Within r²SCAN+rVV10, an O atom (in C2H5O; bonded to C, and to 3 Ta of the surface) of reacted EtOH (split into C2H5O (on Ta) and H (on Ta)) on bare Ta(110) surface (θ = 0.81 nm⁻²) (remark: other products may be lower) is found to have a bond length O-C of 1.47 Å, a shortest bond length O-Ta (to the surface) of 2.17 Å, a longest bond length O-Ta (to the surface) of 2.22 Å and a height above the adsorbate-free surface's top heavy atom of 1.3 Å.